Relaxed structures from a DFT study of Co substituting for Si at the coincidence interface of tetragonal WSi2(110) with Ti-terminated TiN(111)

They can include metastable forms and reference structures, such as a clean host or a free molecule. Learned potentials proposed many of the starting structures, and made any amorphous part.

A slab (CoN27Si47Ti36W24, net moment 6.4 μB), relaxed in r2SCAN with the first 30 atoms held:
135
Lattice="9.0291 0 0 4.4596 7.8509 0 0 0 33.88" pbc="T T F"
N 1.391 0.818 12.52
N 4.408 0.818 12.522
N 7.414 0.821 12.527
N 2.881 3.44 12.522
N 5.901 3.442 12.517
N 8.901 3.417 12.461
N 4.369 6.053 12.527
N 7.361 6.063 12.461
N 10.404 6.063 12.454
Ti 8.886 5.18 13.422
Ti 10.402 2.576 13.632
Ti 7.371 7.783 13.632
Ti 4.413 2.576 13.725
Ti 7.414 2.59 13.675
Ti 5.907 5.179 13.675
Ti 11.871 5.183 13.668
Ti 10.363 7.774 13.668
Ti 13.374 7.792 13.751
Si 8.937 2.497 15.885
Si 11.16 3.834 15.91
Si 6.61 3.855 15.916
Si 6.579 6.549 15.885
Si 11.193 6.523 15.89
Si 8.839 7.822 15.91
W 6.65 1.259 16.034
W 4.373 5.172 16.034
W 8.887 5.18 15.976
W 2.151 1.26 16.056
Si 4.372 2.553 16.194
Si 13.402 7.808 16.215
Ti 4.403 2.57 6.504
Ti 7.402 2.569 6.503
Ti 10.422 2.563 6.504
Ti 5.883 5.179 6.503
Ti 8.899 5.187 6.504
Ti 11.905 5.185 6.503
Ti 7.369 7.808 6.504
Ti 10.382 7.802 6.503
Ti 13.394 7.804 6.501
N 2.9 1.696 7.611
N 5.909 1.693 7.612
N 8.916 1.693 7.608
N 4.384 4.313 7.612
N 7.395 4.312 7.606
N 10.406 4.309 7.605
N 5.869 6.928 7.608
N 8.88 6.931 7.605
N 11.896 6.931 7.609
Ti 1.398 0.821 8.82
Ti 4.408 0.823 8.82
Ti 7.418 0.822 8.826
Ti 2.886 3.438 8.82
Ti 5.894 3.438 8.82
Ti 8.904 3.436 8.802
Ti 4.372 6.056 8.826
Ti 7.379 6.057 8.802
Ti 10.393 6.057 8.802
N 8.891 5.183 10.043
N 4.398 2.567 10.084
N 7.403 2.555 10.064
N 10.416 2.555 10.064
N 5.872 5.187 10.064
N 11.913 5.187 10.065
N 7.36 7.807 10.064
N 10.388 7.808 10.065
N 13.386 7.799 10.071
Ti 2.906 1.699 11.334
Ti 5.899 1.695 11.348
Ti 8.918 1.697 11.312
Ti 4.381 4.303 11.348
Ti 7.373 4.299 11.268
Ti 10.421 4.304 11.27
Ti 5.874 6.928 11.312
Ti 8.883 6.947 11.27
Ti 11.88 6.923 11.316
Si 5.532 0.597 18.247
Si 7.78 1.913 18.245
W 10.027 3.22 18.25
Si 3.245 4.527 18.246
Si 7.77 4.53 18.206
Si 5.499 5.831 18.246
Si 10.005 5.831 18.203
W 7.745 7.139 18.25
Si 1.035 0.61 18.312
Si 3.252 1.9 18.305
W 5.529 3.226 18.28
W 12.244 7.134 18.283
W 2.142 1.254 20.543
W 6.656 1.254 20.53
Si 4.4 2.569 20.544
Si 8.909 2.573 20.526
Si 6.64 3.871 20.539
Si 11.141 3.871 20.525
W 4.372 5.179 20.533
W 8.886 5.18 20.523
Si 6.632 6.488 20.527
Si 11.132 6.487 20.542
Si 8.863 7.787 20.525
Si 13.372 7.791 20.543
Si 1.018 0.602 22.812
Si 5.538 0.603 22.808
Si 3.263 1.909 22.81
Si 7.775 1.906 22.807
W 5.515 3.217 22.794
W 10.027 3.215 22.792
Si 3.25 4.527 22.808
Si 7.769 4.527 22.804
Si 5.491 5.831 22.805
Si 10.004 5.828 22.801
W 7.741 7.142 22.795
W 12.255 7.141 22.794
W 2.147 1.25 25.04
W 6.66 1.256 25.042
W 8.885 5.186 25.038
Si 4.392 2.566 25.094
Si 8.893 2.556 25.104
Si 6.641 3.862 25.093
Si 11.139 3.863 25.094
W 4.362 5.174 25.055
Si 6.622 6.489 25.092
Si 11.137 6.487 25.093
Si 8.87 7.797 25.098
Si 13.374 7.802 25.095
W 5.542 3.211 27.218
W 9.968 3.182 27.225
W 7.752 7.146 27.22
W 12.267 7.169 27.218
Si 1.035 0.594 27.375
Si 5.609 0.644 27.41
Si 3.226 1.891 27.372
Si 3.281 4.545 27.395
Si 7.766 4.544 27.374
Si 5.478 5.823 27.364
Si 9.975 5.808 27.372
Co 7.801 1.92 27.505

A slab (CoN27Si47Ti36W24, net moment 6.8 μB), relaxed in r2SCAN with the first 30 atoms held:
135
Lattice="9.0291 0 0 4.4596 7.8509 0 0 0 33.88" pbc="T T F"
N 1.391 0.818 12.52
N 4.408 0.818 12.522
N 7.414 0.821 12.527
N 2.881 3.44 12.522
N 5.901 3.442 12.517
N 8.901 3.417 12.461
N 4.369 6.053 12.527
N 7.361 6.063 12.461
N 10.404 6.063 12.454
Ti 8.886 5.18 13.422
Ti 10.402 2.576 13.632
Ti 7.371 7.783 13.632
Ti 4.413 2.576 13.725
Ti 7.414 2.59 13.675
Ti 5.907 5.179 13.675
Ti 11.871 5.183 13.668
Ti 10.363 7.774 13.668
Ti 13.374 7.792 13.751
Si 8.937 2.497 15.885
Si 11.16 3.834 15.91
Si 6.61 3.855 15.916
Si 6.579 6.549 15.885
Si 11.193 6.523 15.89
Si 8.839 7.822 15.91
W 6.65 1.259 16.034
W 4.373 5.172 16.034
W 8.887 5.18 15.976
W 2.151 1.26 16.056
Si 4.372 2.553 16.194
Si 13.402 7.808 16.215
Ti 4.405 2.571 6.504
Ti 7.4 2.57 6.503
Ti 10.422 2.56 6.503
Ti 5.883 5.176 6.502
Ti 8.901 5.188 6.504
Ti 11.903 5.186 6.503
Ti 7.367 7.809 6.503
Ti 10.382 7.8 6.503
Ti 13.396 7.805 6.501
N 2.901 1.696 7.611
N 5.909 1.692 7.612
N 8.915 1.693 7.607
N 4.383 4.313 7.611
N 7.395 4.312 7.606
N 10.406 4.309 7.605
N 5.869 6.927 7.608
N 8.88 6.932 7.604
N 11.896 6.932 7.609
Ti 1.398 0.821 8.82
Ti 4.408 0.822 8.82
Ti 7.418 0.823 8.826
Ti 2.886 3.438 8.82
Ti 5.894 3.438 8.82
Ti 8.904 3.436 8.802
Ti 4.372 6.055 8.826
Ti 7.379 6.057 8.802
Ti 10.393 6.057 8.802
N 8.891 5.183 10.043
N 4.398 2.567 10.084
N 7.404 2.555 10.063
N 10.416 2.555 10.064
N 5.872 5.187 10.064
N 11.913 5.187 10.065
N 7.36 7.806 10.064
N 10.388 7.808 10.065
N 13.386 7.799 10.071
Ti 2.906 1.699 11.334
Ti 5.899 1.695 11.347
Ti 8.918 1.697 11.312
Ti 4.381 4.303 11.348
Ti 7.372 4.299 11.268
Ti 10.421 4.304 11.269
Ti 5.874 6.928 11.312
Ti 8.883 6.947 11.27
Ti 11.88 6.923 11.316
Si 5.531 0.597 18.248
Si 7.78 1.913 18.247
W 10.026 3.22 18.246
Si 3.244 4.526 18.248
Si 7.77 4.53 18.207
Si 5.499 5.832 18.247
Si 10.006 5.831 18.204
W 7.745 7.139 18.246
Si 1.035 0.61 18.318
Si 3.251 1.9 18.305
W 5.528 3.225 18.278
W 12.243 7.134 18.281
W 2.142 1.255 20.544
W 6.657 1.253 20.526
Si 4.395 2.566 20.546
Si 8.91 2.573 20.524
Si 6.639 3.872 20.536
Si 11.144 3.871 20.528
W 4.371 5.181 20.526
W 8.889 5.181 20.52
Si 6.631 6.488 20.524
Si 11.132 6.487 20.545
Si 8.864 7.79 20.528
Si 13.372 7.791 20.547
Si 1.026 0.605 22.805
Si 5.525 0.619 22.824
Si 7.776 1.905 22.801
W 5.525 3.224 22.766
W 10.021 3.223 22.785
Si 3.26 4.51 22.824
Si 7.771 4.531 22.8
Si 5.49 5.832 22.801
Si 10.005 5.831 22.805
W 7.745 7.133 22.785
W 12.258 7.142 22.798
Si 3.291 1.923 22.876
W 6.681 1.231 25.042
Si 6.572 3.833 25.034
W 4.364 5.213 25.042
W 2.13 1.247 25.06
Si 8.902 2.572 25.085
Si 11.187 3.837 25.091
W 8.873 5.173 25.056
Si 6.626 6.482 25.085
Si 11.126 6.484 25.092
Si 8.855 7.843 25.091
Si 13.385 7.799 25.084
Co 4.307 2.515 25.157
W 5.489 3.203 27.163
W 10.012 3.214 27.216
W 7.733 7.13 27.216
W 12.261 7.144 27.215
Si 5.567 0.615 27.347
Si 3.278 4.548 27.347
Si 1.049 0.618 27.379
Si 3.231 1.888 27.356
Si 7.726 1.88 27.372
Si 7.788 4.541 27.352
Si 5.444 5.801 27.372
Si 9.969 5.81 27.391

A slab (CoN27Si47Ti36W24, net moment 5.7 μB), relaxed in r2SCAN with the first 30 atoms held:
135
Lattice="9.0291 0 0 4.4596 7.8509 0 0 0 33.88" pbc="T T F"
N 1.391 0.818 12.52
N 4.408 0.818 12.522
N 7.414 0.821 12.527
N 2.881 3.44 12.522
N 5.901 3.442 12.517
N 8.901 3.417 12.461
N 4.369 6.053 12.527
N 7.361 6.063 12.461
N 10.404 6.063 12.454
Ti 8.886 5.18 13.422
Ti 10.402 2.576 13.632
Ti 7.371 7.783 13.632
Ti 4.413 2.576 13.725
Ti 7.414 2.59 13.675
Ti 5.907 5.179 13.675
Ti 11.871 5.183 13.668
Ti 10.363 7.774 13.668
Ti 13.374 7.792 13.751
Si 8.937 2.497 15.885
Si 11.16 3.834 15.91
Si 6.61 3.855 15.916
Si 6.579 6.549 15.885
Si 11.193 6.523 15.89
Si 8.839 7.822 15.91
W 6.65 1.259 16.034
W 4.373 5.172 16.034
W 8.887 5.18 15.976
W 2.151 1.26 16.056
Si 4.372 2.553 16.194
Si 13.402 7.808 16.215
Co 7.419 0.834 4.707
Ti 7.407 2.516 6.506
Ti 4.412 2.56 6.484
Ti 10.408 2.558 6.484
Ti 5.877 5.179 6.502
Ti 8.9 5.181 6.503
Ti 11.908 5.196 6.484
Ti 7.372 7.812 6.503
Ti 10.425 7.831 6.506
Ti 13.348 7.827 6.503
N 2.899 1.702 7.598
N 5.904 1.698 7.632
N 8.922 1.695 7.63
N 4.38 4.308 7.599
N 7.393 4.323 7.598
N 10.412 4.307 7.592
N 5.879 6.923 7.599
N 8.872 6.924 7.595
N 11.894 6.925 7.628
Ti 1.405 0.816 8.818
Ti 4.402 0.817 8.817
Ti 2.886 3.438 8.807
Ti 5.896 3.446 8.817
Ti 8.903 3.444 8.8
Ti 4.38 6.053 8.823
Ti 7.379 6.057 8.798
Ti 10.386 6.054 8.8
Ti 7.419 0.822 8.86
N 8.893 5.182 10.045
N 4.398 2.568 10.08
N 7.403 2.559 10.068
N 10.418 2.555 10.059
N 5.87 5.186 10.065
N 11.913 5.186 10.06
N 7.36 7.808 10.065
N 10.384 7.806 10.069
N 13.39 7.797 10.076
Ti 2.906 1.701 11.331
Ti 5.897 1.696 11.348
Ti 8.92 1.697 11.312
Ti 4.379 4.303 11.344
Ti 7.373 4.297 11.265
Ti 10.423 4.303 11.267
Ti 5.872 6.929 11.309
Ti 8.884 6.948 11.266
Ti 11.881 6.921 11.317
Si 5.532 0.597 18.246
Si 7.781 1.913 18.247
W 10.027 3.22 18.249
Si 3.245 4.527 18.247
Si 7.77 4.53 18.207
Si 5.499 5.832 18.246
Si 10.005 5.831 18.205
W 7.744 7.139 18.249
Si 1.034 0.61 18.313
Si 3.252 1.901 18.306
W 5.529 3.226 18.279
W 12.244 7.134 18.282
W 2.141 1.256 20.542
W 6.656 1.255 20.526
Si 4.401 2.568 20.547
Si 8.908 2.572 20.527
Si 6.64 3.871 20.541
Si 11.141 3.871 20.527
W 4.37 5.179 20.529
W 8.888 5.179 20.523
Si 6.629 6.486 20.526
Si 11.133 6.488 20.544
Si 8.864 7.788 20.523
Si 13.372 7.791 20.546
Si 1.014 0.599 22.817
Si 5.541 0.605 22.815
Si 3.265 1.909 22.811
Si 7.776 1.907 22.803
W 5.512 3.226 22.791
W 10.024 3.214 22.8
Si 3.249 4.527 22.811
Si 7.764 4.526 22.808
Si 5.489 5.83 22.804
Si 10.005 5.831 22.802
W 7.739 7.141 22.779
W 12.261 7.135 22.791
W 2.146 1.249 25.034
W 6.631 1.24 24.996
W 4.369 5.178 25.046
W 8.883 5.186 25.032
Si 4.4 2.568 25.102
Si 8.889 2.554 25.129
Si 6.654 3.838 25.125
Si 11.137 3.862 25.105
Si 6.614 6.484 25.069
Si 11.142 6.494 25.101
Si 8.874 7.8 25.07
Si 13.36 7.826 25.126
W 5.524 3.233 27.247
W 10.014 3.209 27.238
W 12.276 7.143 27.247
W 7.762 7.153 27.176
Si 3.269 4.538 27.345
Si 1.086 0.585 27.385
Si 5.583 0.63 27.352
Si 3.251 1.866 27.354
Si 7.782 4.593 27.385
Si 5.514 5.845 27.351
Si 9.965 5.842 27.353
